{"compound": "gaseous BH3(OMe2)", "system": "name: (dimethyl ether)trihydridoboron", "method": "ωB97M-V//ωB97X-D3(BJ)", "energy change of the cation on relaxation from the neutral geometry [eV]": -1.48}
{"compound": "gaseous SiMe2(NH2)2", "system": "name: diaminodimethylsilane", "method": "ωB97M-V//ωB97X-D3(BJ)", "energy change of the cation on relaxation from the neutral geometry [eV]": -0.70}
{"compound": "gaseous Pt(CO)4", "system": "name: tetracarbonylplatinum", "method": "ωB97M-V//ωB97X-D3(BJ)", "energy change of the cation on relaxation from the neutral geometry [eV]": -1.05}
{"compound": "gaseous SnCl2(OMe)", "system": "name: dichloro(methoxo)tin", "method": "ωB97M-V//ωB97X-D3(BJ)", "energy change of the cation on relaxation from the neutral geometry [eV]": -0.96, "energy change on structural relaxation of the anion after vertical electron attachment [eV]": -0.85}
{"compound": "gaseous SnCl(OH)", "system": "name: chloro(hydroxo)tin", "method": "ωB97M-V//ωB97X-D3(BJ)", "energy change of the cation on relaxation from the neutral geometry [eV]": -0.48, "energy change on structural relaxation of the anion after vertical electron attachment [eV]": -0.21}
{"compound": "gaseous AlH3(AsH3)", "system": "name: (arsine)trihydridoaluminium", "method": "ωB97M-V//ωB97X-D3(BJ)", "energy change of the cation on relaxation from the neutral geometry [eV]": -1.15}
{"compound": "gaseous Fe(CO)2", "system": "name: dicarbonyliron", "method": "ωB97M-V//ωB97X-D3(BJ)", "energy change of the cation on relaxation from the neutral geometry [eV]": -0.30}
{"compound": "gaseous RuFCl", "system": "name: chlorofluororuthenium", "method": "ωB97M-V//ωB97X-D3(BJ)", "energy change of the cation on relaxation from the neutral geometry [eV]": -0.34, "energy change on structural relaxation of the anion after vertical electron attachment [eV]": -0.10}
{"compound": "gaseous InEt(hmds)", "system": "name: (bis(trimethylsilyl)amido)(ethyl)indium", "method": "ωB97M-V//ωB97X-D3(BJ)", "energy change of the cation on relaxation from the neutral geometry [eV]": -1.21, "energy change on structural relaxation of the anion after vertical electron attachment [eV]": -0.60}
{"compound": "gaseous Al(OAc)", "system": "name: (acetato)aluminium", "method": "ωB97M-V//ωB97X-D3(BJ)", "energy change of the cation on relaxation from the neutral geometry [eV]": -0.33}
{"compound": "gaseous HfCl(NMe2)3", "system": "name: chlorotris(dimethylamido)hafnium", "method": "ωB97M-V//ωB97X-D3(BJ)", "energy change of the cation on relaxation from the neutral geometry [eV]": -0.71}
{"compound": "gaseous WO2H", "system": "name: hydridodioxotungsten", "method": "ωB97M-V//ωB97X-D3(BJ)", "energy change of the cation on relaxation from the neutral geometry [eV]": -0.50}
{"compound": "gaseous nPrCOOH", "system": "name: butyric acid", "method": "ωB97M-V//ωB97X-D3(BJ)", "energy change of the cation on relaxation from the neutral geometry (with rearrangement) [eV]": -1.17}
{"compound": "gaseous ScCl3(SMe2)", "system": "name: trichloro(dimethyl sulfide)scandium", "method": "ωB97M-V//ωB97X-D3(BJ)", "energy change of the cation on relaxation from the neutral geometry [eV]": -1.14, "energy change on structural relaxation of the anion after vertical electron attachment [eV]": -0.62}
{"compound": "gaseous Sn(hmds)2", "system": "name: bis(bis(trimethylsilyl)amido)tin", "method": "ωB97M-V//ωB97X-D3(BJ)", "energy change of the cation on relaxation from the neutral geometry [eV]": -0.50, "energy change on structural relaxation of the anion after vertical electron attachment [eV]": -0.49}
{"compound": "gaseous PH2(NEtMe)", "system": "name: (ethylmethylamino)phosphine", "method": "ωB97M-V//ωB97X-D3(BJ)", "energy change of the cation on relaxation from the neutral geometry [eV]": -0.79}
{"compound": "gaseous BH2(NHtBu)", "system": "name: (tert-butylamino)borane", "method": "ωB97M-V//ωB97X-D3(BJ)", "energy change of the cation on relaxation from the neutral geometry [eV]": -0.47}
{"compound": "gaseous Rh(iPr-amd)", "system": "name: (N,N'-diisopropylacetamidinato)rhodium", "method": "ωB97M-V//ωB97X-D3(BJ)", "remark": "a ground state's spin is unsure; spin-contaminated", "energy change of the cation on relaxation from the neutral geometry [eV]": -0.21}
{"compound": "gaseous BF(OH)", "system": "name: fluoro(hydroxo)boron", "method": "ωB97M-V//ωB97X-D3(BJ)", "energy change of the cation on relaxation from the neutral geometry [eV]": -1.71, "energy change on structural relaxation of the anion after vertical electron attachment [eV]": -0.29}
{"compound": "gaseous c-C4H3F5", "system": "name: 1,1,2,2,3-pentafluorocyclobutane", "method": "ωB97M-V//ωB97X-D3(BJ)", "energy change of the cation on relaxation from the neutral geometry [eV]": -1.31}
{"compound": "gaseous V(NMe2)2", "system": "name: bis(dimethylamido)vanadium", "method": "ωB97M-V//ωB97X-D3(BJ)", "energy change of the cation on relaxation from the neutral geometry [eV]": -0.43}
{"compound": "gaseous Mo(OMe)3", "system": "name: trimethoxomolybdenum", "method": "ωB97M-V//ωB97X-D3(BJ)", "remark": "a ground state's spin is unsure", "energy change of the cation on relaxation from the neutral geometry [eV]": -1.39}
{"compound": "gaseous BCl3(NH3)", "system": "name: amminetrichloroboron", "method": "ωB97M-V//ωB97X-D3(BJ)", "energy change of the cation on relaxation from the neutral geometry [eV]": -0.48}
{"compound": "gaseous SnFI2", "system": "name: fluorodiiodotin", "method": "ωB97M-V//ωB97X-D3(BJ)", "energy change of the cation on relaxation from the neutral geometry [eV]": -0.78, "energy change on structural relaxation of the anion after vertical electron attachment [eV]": -0.72}
{"compound": "gaseous Ru(O)H2", "system": "name: dihydridooxoruthenium", "method": "ωB97M-V//ωB97X-D3(BJ)", "energy change of the cation on relaxation from the neutral geometry (with rearrangement) [eV]": -1.53, "energy change on structural relaxation of the anion after vertical electron attachment [eV]": -0.45}
{"compound": "gaseous ZnH(vinyl)", "system": "name: hydrido(vinyl)zinc", "method": "ωB97M-V//ωB97X-D3(BJ)", "energy change of the cation on relaxation from the neutral geometry [eV]": -0.73}
{"compound": "gaseous Co(CO)2", "system": "name: dicarbonylcobalt", "method": "ωB97M-V//ωB97X-D3(BJ)", "energy change of the cation on relaxation from the neutral geometry [eV]": -0.31}
{"compound": "gaseous Sb(vinyl)", "system": "name: vinylantimony", "method": "ωB97M-V//ωB97X-D3(BJ)", "energy change of the cation on relaxation from the neutral geometry [eV]": -0.05, "energy change on structural relaxation of the anion after vertical electron attachment [eV]": -0.04}
{"compound": "gaseous MoF4Cl", "system": "name: chlorotetrafluoromolybdenum", "method": "ωB97M-V//ωB97X-D3(BJ)", "energy change of the cation on relaxation from the neutral geometry [eV]": -0.40, "energy change on structural relaxation of the anion after vertical electron attachment [eV]": -0.94}
{"compound": "gaseous Sn(vinyl)4", "system": "name: tetravinyltin", "method": "ωB97M-V//ωB97X-D3(BJ)", "energy change of the cation on relaxation from the neutral geometry [eV]": -0.79}
{"compound": "gaseous CrO2Br2", "system": "name: dibromodioxochromium", "method": "ωB97M-V//ωB97X-D3(BJ)", "energy change of the cation on relaxation from the neutral geometry (with rearrangement) [eV]": -0.36, "energy change on structural relaxation of the anion after vertical electron attachment [eV]": -0.42}
{"compound": "gaseous SbO2", "system": "name: antimony dioxide", "method": "ωB97M-V//ωB97X-D3(BJ)", "remark": "a ground state's spin is unsure", "energy change of the cation on relaxation from the neutral geometry [eV]": -0.27}